Simulation summary

Task: estimate the HSE06 result for Sb₆Se₂Te₇ in C2/m, no. 12.
Answer: theoretical direct band gap 0.441 eV

Q: What does PBE give for a neutral Ga-on-Al antisite (site 1 of 2) in ordered Ga₀.₆Al₀.₄P in Cm, no. 8 (30 atoms per supercell, pure elements as reference) (remark: doubtful: it includes the strain energy of another functional's geometry)?
A: The ΔEf is 0.47 eV.

In experiments on Al2O3 (sapphire, R-3c), the band gap is 9.0 eV (300 K).
Q: What does r2SCAN give for Al₂O₃ (aluminum oxide) in R3m, no. 160?
A: The theoretical widest band gap in the vicinity of the Fermi level is 4.792 eV and the theoretical HOMO-LUMO energy gap ΔEHL is 4.792 eV.

Task: estimate the PBE result for Ta₃Co₃Ge₂Si in P6̄2m, no. 189 (remark: doubtful: it includes the strain energy of another functional's geometry).
Answer: formation energy from the elements -0.37 eV/atom

Task: estimate the rev-vdW-DF2 result for WS₃ (tungsten trisulfide) in P4/ncc, no. 130.
Answer: formation energy from the elements -0.41 eV/atom

Measurements on TiO2 (rutile, P42/mnm) find a formation enthalpy of -939.73 kJ/mol (298.15 K).
Q: What does SevenNet-l3i5+D3(BJ) (machine-learned potential) give for TiO2 in P6222?
A: The formation energy from the elements is -2.92 eV/atom.

Q: What does PBEsol give for ordered Al₀.₇₅Ga₀.₂₅N in P4̄3m, no. 215?
A: The largest normal-mode wavenumber at the simulation cell's Brillouin-zone center is 702.6 1/cm and the energy of mixing ΔE_mix (reference states: GaN and AlN, both in space group F4̄3m) is 0.704 meV atom⁻¹.

Q: What does PBEsol give for a 2D sheet of TaMoSe₃S?
A: The density of electronic states g(E) within roughly 0.4 eV on either side of the Fermi level is 0.505 states/eV per atom and the ΔE_mix vs. isostructural 2D TaMoSe₄ and 2D TaMoS₄ is -10.62 meV atom⁻¹.